Computed values

With rSCAN, we obtain for Ir2Rh(101) surface (I4/mmm, no. 139) (film 10.5 angstroms in thickness) a density of states within about 0.2 eV of the Fermi energy of 1.177 states/eV per atom.